First-principles data

tetragonal Ir₃Pt₄W (I4/mmm, #139) was studied in HSE06 hybrid DFT, where its density of states within about 0.2 eV of the Fermi level equals 0.685 states/eV per atom.
Within r2SCAN+rVV10, trigonal Pt₃S₃Se₂Te (P3m1, #156) (-2% biaxial strain in the (0001) plane) is found to have a density of states within about 0.2 eV of the Fermi level of 0.115 states/eV per atom.